## rock-salt magnesium selenide (space group Fm-3m), Mn substitutional on Mg, on 1 of 27 sublattice sites
DD-r2SCANH results
total spin moment per cell: 5 μ_B
maximum site-projected spin moment: 4.517 μ_B

## wurtzite InAs (space group P63mc), Se substituting for In, 1 in 18
HISS results
remark: doubtful
total spin moment per cell: 1 μ_B